crystal; space group; system; theory; remark; spin population summed over all Au atoms [electrons]; spin population summed over all Sb atoms [electrons]; spin population summed over all Si atoms [electrons]
diamond cubic silicon; Fd-3m; Au-Sb pair (AuSi–SbSi), q = 0, S = 1, approx. C3v; r2SCAN on HSE06 geometries; the ground state is unsure; 0.34; 0.01; 1.65